{"compound": "Nd4OS4Cl2", "space_group": "Cmc21", "method": "r²SCAN+rVV10", "volume per atom [A^3/atom]": 22.7}
{"compound": "HfRhZn", "space_group": "Pnma", "method": "r²SCAN+rVV10", "calculated E_g [eV]": 0.00}